{"compound": "near-interface Al_Ga plus H in an a-Al2O3/a-InGaZnO4 stack", "system": "d_int = 6.3 Å (in a-InGaZnO4, from interface #1)", "method": "HSE06 hybrid DFT", "remark": "one site in one model; includes a wider rearrangement of the stack; not checked against measurements", "passivation reaction energy (negative if exothermic) exchanging atoms with H2 molecules (Fermi level at mid-gap of amorphous InGaZnO4) [eV]": -2.16}
{"compound": "Si dangling bond (backed by three O) with added H near the interface of nitrided SiO2 on Si(110)", "system": "d_int = 6.1 Å (in a-SiO2, from interface #1)", "method": "r2SCAN meta-GGA", "remark": "one site in one model; a lower structure may be missing; the same calculation in HSE06 missed its lab check", "passivation reaction energy (negative if exothermic) exchanging atoms with H2 molecules (Fermi level at mid-gap of Si) [eV]": -1.88}
{"compound": "V_O–H complex near the a-SiO2/a-InGaZnO4 interface, model 2", "system": "d_int = 0.5 Å (in a-SiO2, from interface #2)", "method": "HSE06 hybrid DFT", "remark": "one site in one model; includes a wider rearrangement of the stack; the passivant doesn't stay bonded at the defect; its depth differs with its charge; not checked against measurements", "passivation reaction energy (negative if exothermic) exchanging atoms with H2 molecules (Fermi level at mid-gap of amorphous InGaZnO4) [eV]": -1.76}
{"compound": "extra H atom at the dangling bond of a C atom bound to three Si atoms near the interface in model 2 of SiO2 on the (0001) and (000-1) faces of 4H-SiC", "system": "depth 1.0 Å in the 4H-SiC, SiO2 on C-face (000-1), interface 2", "method": "r2SCAN meta-GGA", "remark": "one site in one model; a lower structure may be missing; the same calculation in HSE06 missed its lab check", "passivation reaction energy (negative if exothermic) exchanging atoms with H2 molecules (Fermi level at mid-gap of 4H-SiC) [eV]": -1.89}